First-principles data

monoclinic SrMoO3 (space group C2/m); r2SCAN+U; conduction-band density-of-states effective mass: 6.3 m_0; effective conduction band density of states (300 K): 4e+20 cm^-3; splitting between the lowest CB and the next like-spin CB: 0.00 eV; hole effective mass: 2.3 m_0; density of states effective mass of holes: 3.6 m_0; VB effective density of states at room temperature: 1.7e+20 cm^-3
Cs4AuHCl2 (space group P2/m); r2SCAN+rVV10; conduction-band density-of-states effective mass: 0.55 m_0; effective conduction band density of states (300 K): 1e+19 cm^-3; splitting between the lowest and second-lowest conduction bands: 0.33 eV; hole effective mass: 15 m_0; density of states effective mass of holes: 11 m_0; VB effective density of states at room temperature: 8.7e+20 cm^-3